Formula & Space group & Case & Method & Remark & Result \\
\hline
non-crystalline Ta3N5 & - & reaction Ta-N + NH3 → Ta-NH2 + H-N of one molecule with one Ta-N bond, representative Ta–N bond of 2.04 Å, attacked Ta 6-coordinated by N, leaving N bonded to 4 Ta at 99°, 112° and 127° to the bond, pristine glass before the molecule arrives & r²SCAN+rVV10 & a learned potential made the glass & q_Bader(attacked Ta) 2.51 e; Bader charge on the leaving N atom -1.64 e \\
wurtzite AlN & - & defect pair of sulfur at the nitrogen position and carbon at the nitrogen position (S_N–C_N), most stable configuration of each charge state & HSE06 hybrid DFT & not checked against measurements & change in defect formation energy at -1.5% volumetric strain under hydrostatic deformation, charge state 0 319 meV; change in defect formation energy at +1.5% volumetric strain under hydrostatic deformation, charge state 0 -313 meV; formation enthalpy change of the defect in charge state 0 with -2% equibiaxial strain in the (001) plane 676 meV; formation enthalpy change of the defect in charge state 0 with +2% equibiaxial strain in the (001) plane -665 meV; formation energy at -1% strain under [100] uniaxial stress relative to the unstrained crystal, charge state 0, energetically most favourable orientation 118 meV; formation energy at +1% strain under [100] uniaxial stress relative to the unstrained crystal, charge state 0, energetically most favourable orientation -120 meV \\
α-Al2O3 & R-3c & Y on Al's site next to a vacancy of O, net spin 1 μB at charge +1 and 0 μB at charge 0 & HSE06 hybrid DFT & - & mass-weighted displacement ΔQ between charge states +1 and 0 1.61 amu^½ Å; maximum ionic displacement between the +1 and 0 charge states 0.18 Å \\
first transition state in the aqueous cleavage of the Si-O bond of SiH2(SiH3)-OH (a cluster model of silicon) by F⁻ & - & 3 further explicit waters, etchant at 1 mol/L, associative path; at this point: Si-F forms & ωB97M-V/SMD//B3LYP-D4 & - & Si–O(leaving group) Wiberg bond index 0.70; IAO atomic charge at the Si centre 0.89 e; leaving O atom charge (IAO) -0.89 e; Wiberg bond index (WBI) for the incipient Si–F bond 0.16 \\
amorphous Ga-Zn-O with Ga:Zn = 2:1 & - & O atom (bonded to 3 Ga; 3.29 Å from the defect) at an O vacancy (charge +2; the missing O was bonded to 2 Ga and 1 Zn; nearest metals Ga at 1.9 Å, Ga at 2.1 Å, Zn at 2.5 Å, Ga at 3.4 Å and Ga at 3.5 Å) & HSE06 on r²SCAN geometries & such values missed their lab check; a learned potential made the glass & ¹⁷O QCC (C_Q) 5.25 MHz \\
gaseous GeMe3Et & - & name: ethyltrimethylgermane & G0W0@ωB97X-D3(BJ)//ωB97X-D3(BJ) & - & EB of occupied level 7 (numbered from the HOMO, degenerate levels grouped) 14.2 eV; EB of occupied level 8 (numbered from the HOMO, degenerate levels grouped) 14.6 eV; EB of occupied level 9 (numbered from the HOMO, degenerate levels grouped) 15.2 eV; EB of occupied level 10 (numbered from the HOMO, degenerate levels grouped) 16.1 eV \\
O_i point defect near the interface of a-Al2O3 on a-In3GaZn2O8 & - & 3.4 Å into the amorphous In3GaZn2O8 from interface 2, bonded to 1 In + 1 O + 1 Zn at charge 0, bonded to 1 In + 2 Zn at charge -2, Fermi level at the VBM of amorphous In3GaZn2O8, against O2 molecules & r2SCAN meta-GGA & one site in one model; the defect moves or rebonds away from this site; not converged with the cell's size; its depth differs with its charge; not checked against measurements & E^f (q = -2) 1.54 eV \\
monoclinic HfO2 & P2_1/c & defect pair of a hydrogen interstitial and a vacant oxygen site (H_i–Va_O), O site, CN = 3 (Hf), d_avg = 2.08 Å, M = 0 μB (q = +1), 1 μB (q = 0) & HSE06 hybrid DFT & one charge is never the lowest (negative U) & (0/1+) thermodynamic transition level above the valence band edge 5.29 eV; (0/1+) thermodynamic transition level below the conduction band edge 0.43 eV \\
amorphous In-Ga-Zn-O (In:Ga:Zn = 1:1:4) & - & H atom (of a hydroxyl; nearest O at 0.976 and 2.02 Å; its O has Zn at 1.97 Å (which has 4 O), Zn at 2.08 Å (5 O), Zn at 2.21 Å (5 O)) at interstitial H (charge +1; as a hydroxyl; nearest metals Zn at 2.4 Å, Zn at 2.5 Å, Zn at 2.5 Å, Zn at 2.7 Å and In at 3.2 Å) & r2SCAN meta-GGA & such values missed their lab check, which had only other elements; a learned potential made the glass & nuclear quadrupole coupling constant C_Q of ²H 0.263 MHz; asymmetry parameter of the nuclear quadrupole interaction 0.03 \\
clean palladium (111) surface & - & ordered monolayer of the phosphonic acid C12H27O3P (R-PO(OH)2 → RPO3H* + ½ H2, R = dodecyl), areal density 3.81 nm⁻², 1-molecule supercell & optB88-vdW on rev-vdW-DF2 geometries & not checked against measurements; r2SCAN+rVV10's magnetism here may be an artefact & monolayer formation energy per molecule from the uncoated substrate and the vapor (negative values favorable) -2.50 eV \\
gaseous AlC19H38N3O in the saturated vapor over solid Al2(C17H32N3)2(OMe)2(Me)2 (C17H32N3 has SMILES CCN(CC)C(=NC1CCCCC1)[N-]C1CCCCC1) & - & 2 formula units per primitive cell of the C2/c molecular crystal & r²SCAN-D4//rev-vdW-DF2 & the same calculation in rev-vdW-DF2 missed its lab check on differences between like compounds; melting and decomposition are ignored; this method overstates metal-organics' vapor pressures, on average over tenfold & vapour-phase mole fraction at the temperature where the vapour pressure reaches 1 Torr 0.84 \\
reaction Ni(CH3NC(CH3)NCH2)(Me-amd)* → Ni(Me-amd)* + CH3NC(CH3)NCH2* on Al-terminated Ni2Al3(10-11) & - & Me-amd: N,N'-dimethylacetamidinate & rev-vdW-DF2 & - & Ni-N bond length in the transition state (breaking bond) 2.79 Å; abs(ν_imag) at the TS, rigid slab 73 cm^-1; net atomic Bader charges summed over the adsorbate in the transition state -3.93 e; zero-point energy correction to the forward activation energy -0.01 eV \\
amorphous In-Zn-O with In:Zn = 1:5 & - & O atom (bonded to 4 Zn; 3.38 Å from the defect) at interstitial H (charge +1; as a hydroxyl; nearest metals Zn at 2.3 Å, Zn at 2.4 Å, In at 2.5 Å, In at 2.7 Å and Zn at 2.9 Å) & LAK on r²SCAN geometries & such values missed their lab check; a learned potential made the glass & ¹⁷O QCC (C_Q) -1.63 MHz \\
substrate-free film of 10 cation layers cut parallel to (11-20) from a wurtzite-type GaN crystal (P63mc) & - & H2O uptake: 3 per 29 Å² per face & r²SCAN+rVV10 & not checked against measurements & layer-resolved ECoN averaged over both slab faces, cation layer 1 from the surface 3.9; layer-resolved ECoN averaged over both slab faces, cation layer 2 from the surface 4.0; layer-resolved ECoN averaged over both slab faces, cation layer 3 from the surface 4.0; layer-resolved ECoN averaged over both slab faces, cation layer 4 from the surface 4.0; layer-resolved ECoN averaged over both slab faces, cation layer 5 from the surface 4.0 \\
one Nb adatom at the triangular-microfaceted B step of the Ru(0001) surface & - & - & r²SCAN+rVV10 & the slab's magnetism may be an artefact & step attachment energy at the ascending step edge, relative to the terrace (negative if bound to the step) -0.699 eV \\
fluorinated β-Ga2O3(010), with 2.9 terminal F and 8.7 bridging F per nm² & - & Cl atom (in Cl3Hf; bonded to Hf; one of 2 alike) of reacted HfCl4 (split into Cl3Hf (on F and Ga) and Cl (on Ga)), coverage 0.73 per nm² & PBEsol ΔSCF on r²SCAN+rVV10 geometries & its lab check passed, but had no case like this; the surface is metastable, as it has a lower form; other products may be lower & Cl 2p3/2 core-level binding energy (CLBE, from the surface's pre-adsorption vacuum level, aligned to one measured peak) 205.12 eV \\
aqueous Ti(OH)2F-OTi(OH)3 + F⁻ reaction (Ti–O cleavage, TiO2 cluster model) & - & 3 additional explicit H₂O, etchant at 1 mol L⁻¹, path starting with binding of the new group at the metal center & ωB97M-V/SMD//B3LYP-D4 & this method missed its lab check; includes the metal's uptake of water; the metal may hold too few waters; forms with a further bridge, which can be much lower, were left out & Gibbs free energy of the reactant complex relative to the separated reactants at 25 °C -3.3 kJ/mol; ΔG of TS1 for Ti-F bond formation at 25 °C with respect to the separate reactants 9.5 kJ/mol; relative Gibbs energy ΔG of INT2 (bond uncleaved, incoming non-water group bound to the metal, 25 °C, separated reactants as zero) -22.0 kJ/mol \\
SiCl3OC(CH3)(CHC(CH3)(O))* → acac* + SiCl3* on Co/Si-terminated CoSi2(110) & - & acac: acetylacetonate & harmonic transition-state theory on r²SCAN+rVV10//rev-vdW-DF2 & the same calculation in rev-vdW-DF2 missed its lab check on barriers; a lower, chelated state may have been missed; only an estimate, as no saddle converged & log10 k_fwd (s⁻¹) at 200 °C 6.7; log10 k_fwd (s⁻¹) at 300 °C 7.7; log10 k_fwd (s⁻¹) at 400 °C 8.4 \\
the reaction MoO2Br2* → MoOBr2* + O* on Mo(110) precovered with 23.2 B per nm² & - & 1.12 nm² cell & harmonic transition-state theory on RPBE//rev-vdW-DF2 & may be too fast, as any rise to the separated fragments isn't counted & log10 of the reaction probability per incident gas molecule at 300 °C -3.7 \\
diamond-cubic Ge & - & defect pair of a lithium interstitial and substitutional indium (Li_i–In_Ge), at the measured lattice, charge 0, C3v symmetry, local vibrational mode: the highest of 2, mainly a stretch of In-Li & HSE06 hybrid DFT & - & vibrational wavenumber in the harmonic approximation using a cell with 64 sites and a single k point 368 cm^-1 \\
cubic TiN & Fm-3m & type A step edge (close-packed, square-microfaceted) on the titanium-terminated (111) face, monolayer-high step from the (335) vicinal, 9.5 Å wide terraces, unreconstructed, second-lowest-energy termination (PBEsol, μ midway between pure-element limits), nitrogen-rich by 0.33 atoms per period vs crystal and terraces, least-coordinated Ti has 3 neighbours, for the Ti with coordination 5 within 2.53 Å & DFT (PBEsol) & - & displacement u⊥ from the bulk lattice site (normal to the vicinal plane, positive outwards) -0.04 Å; mean signed deviation of bond lengths from their bulk values -0.6 %; mean energy of the filled d states (EF set to zero) -3.17 eV \\
gas-phase oxygen atom transfer reaction IrCl(CO)2 + N2O → IrOCl(CO)2 + N2 & - & - & transition-state theory with Eckart tunneling on ωB97M-V//ωB97X-D3(BJ) & this method missed its lab check on rates; part of the path wasn't followed, so the barrier may be higher; needs a change of spin, so may be far slower; strong spin-orbit coupling is left out; a far lower saddle may exist & log10 of the per-collision reaction probability for the singlet pathway at 100 °C in the high-pressure limit -15.9; log10 of the per-collision reaction probability for the singlet pathway at 200 °C in the high-pressure limit -13.3; log10 of the per-collision reaction probability for the singlet pathway at 300 °C in the high-pressure limit -11.6; log10 of the per-collision reaction probability for the singlet pathway at 400 °C in the high-pressure limit -10.4 \\
outward N diffusion at Cu(110) & - & N areal density 1.8 nm⁻², from the energetically preferred site 2.15–4.3 Å below the surface to that in the top 2.15 Å & BEEF-vdW on rescaled rev-vdW-DF2 geometries & the same calculation in rev-vdW-DF2 missed its lab check; a whole plane shifted sideways, so it may depend on the slab's size & overall activation energy (no ZPE) 0.64 eV \\
Zn/O co-substituted B1-Al0.67Sc0.33N (Zn on 8.33% of cation sites, O on 8.33% of anion sites) & - & σ = 0, single SQS configuration, Al28Sc16Zn4N44O4 & DFT (PBEsol) & not checked against measurements & a lattice parameter 4.232 Å \\
single interstitial P atom in a-MoN & - & relaxed from the largest voids, site-averaged & r2SCAN meta-GGA & a learned potential made the glass & P Bader charge in the transition state for the lowest-barrier migration hop 0.05 e; volume enclosed by the zero-flux surfaces around P at the lowest-barrier hop's saddle point 14.7 Å^3; local magnetic moment of P at the transition state of the lowest-barrier jump 0 μ_B; nearest-neighbor distance of P at the saddle point of the lowest-barrier hop 1.86 Å \\
wurtzite AlN with Ca on 16.7% of the cation sites and Hf on 16.7% of the cation sites & - & (0001) film at -3% biaxial strain, one quasi-random Al32Ca8Hf8N48 cell, uniform polarization reversal through the layered hexagonal structure & DFT (PBEsol) & not checked against measurements; the saddle didn't fully converge; the band's highest image may be no saddle & transition-state energy for polarization switching, relative to the initial polar state 439.5 meV per formula unit \\
the reactant complex of the gas-phase protolysis WO(NH2)F3 + NH3 → WO(NH2)2F2 + HF & - & singlet & ωB97X-D3(BJ) & - & H–F separation for the bond created by the reaction 2.46 Å; MBO(H–F) for the bond formed during the reaction 0.00 \\
layered hexagonal (held flat) AlN with Mg on 16.7% of the cation sites and Zr on 16.7% of the cation sites & - & clamped to the wurtzite phase's (0001) plane at +2% biaxial strain, one quasi-random Al32Mg8Zr8N48 cell & r²SCAN+rVV10 & - & ECN of Al 3.9; average bond length lav of Al 1.900 Å; ECN of Mg 4.3; average bond length lav of Mg 2.048 Å; ECN of Zr 4.5; average bond length lav of Zr 2.069 Å \\
gas-phase dissociative electron attachment e⁻ + BMe2(CH2tBu) → BMe(CH2tBu) + CH3⁻ & - & - & CCSD(T)//ωB97X-D3(BJ) & not checked against measurements & reaction threshold energy from thermochemistry at 0 K 4.23 eV \\
4H-SiC & - & defect pair of a hydrogen interstitial and scandium at the silicon position (H_i–Sc_Si), cubic-like Si lattice site (k), N↑ − N↓ = 1 at charge -1 and 0 at charge -2 (moments in μB), local-minimum but not lowest-energy structure at charge -1 & r2SCAN meta-GGA & one charge is never the lowest (negative U); such values missed their lab check & Franck–Condon shift dFC in charge state -1, from the geometry of charge state -2 0.32 eV; mean number of phonons emitted (Huang–Rhys factor) on relaxing in charge state -1 from the charge -2 geometry 5.9; effective harmonic phonon energy of the q = -1 potential energy curve in the -1/-2 configuration coordinate diagram 45 meV; Franck–Condon shift dFC in charge state -2, from the geometry of charge state -1 0.47 eV; mean number of phonons emitted (Huang–Rhys factor) on relaxing in charge state -2 from the charge -1 geometry 7.6; effective harmonic phonon energy of the q = -2 potential energy curve in the -1/-2 configuration coordinate diagram 55 meV \\
CdTe (F-43m) with I on 3.12% of the Te sites (4.5×10²⁰ cm⁻³) & - & periodic array of neutral dopants, at the undoped r2SCAN+rVV10 lattice, no spin-orbit coupling & TASK on r²SCAN geometries & not checked against measurements & εF − εc for rigid undoped-host bands at matched electron concentration 0.881 eV; D(EF) for rigid bands of the pure host at matched electron density 1.6e+21 per eV per cm³ \\
the gas-phase protolysis W(OH)2Cl4 + H2O → W(OH)3Cl3 + HCl & - & - & ωB97X-D3(BJ) & - & r(W–O) for the bond formed in the first product 1.85 Å; W-O Mayer BO (bond formed, product 1) 1.23; W Hirshfeld charge (first product) 0.75 e; new H–Cl bond length in the second product 1.28 Å; MBO(H–Cl) for the new bond in the second product 0.99 \\